Computed values

Q: What does PET-OMat-S (machine-learned potential) give for a neutral Ni vacancy (next to 2 Fe, 8 Ni and 2 Os) in OsFeNi6 [C2/m] (32-atom cell, from the pure elements)?
A: The E_form is 1.6 eV.

Task: estimate the DFT (PBE) result for a neutral vacant aluminum site (site 3 of 3) in Al2O3 [R-3] (aluminum-rich, 40 atoms/cell).
Answer: E_form 10.8 eV

Task: estimate the DFT (PBEsol) result for a neutral indium-on-lithium antisite defect in InLiO [P4/mmm] (24-atom cell, μi = μi(pure element)).
Answer: E_form 1.4 eV

Q: What does PBE+D2 give for a neutral vacant selenium site (site 1 of 3) in NbMoSSe3 [P3m1] (24-atom cell, μi = μi(pure element)) (remark: doubtful: it includes the strain energy of another functional's geometry)?
A: The E_form is 2.4 eV.

Task: estimate the DFT (PBEsol) result for a neutral vacant barium site in BaFe2Se3 [Cmcm] (24-atom cell, μi = μi(pure element)) (remark: doubtful: it includes the strain energy of another functional's geometry).
Answer: E_form 3.7 eV

Task: estimate the DFT-LDA result for a neutral Hf vacancy in HfO2 [P42/nmc] (under +1% of biaxial strain in the (001) plane, 24-atom cell, Hf-rich) (remark: doubtful: it includes the strain energy of another functional's geometry).
Answer: E_form 17.5 eV

Q: What does DFT-LDA give for a neutral Mo vacancy (next to 6 Se) in MoSSe [P-6m2] (24-atom cell, from the pure elements) (remark: doubtful: it includes the strain energy of another functional's geometry)?
A: The E_form is 5.3 eV.

Task: estimate the rSCAN result for a neutral vacant silicon site in ordered Ge1.5Si1.5N4 [P-6] (28-atom cell, μi = μi(pure element)) (remark: doubtful: it includes the strain energy of another functional's geometry).
Answer: E_form 12.0 eV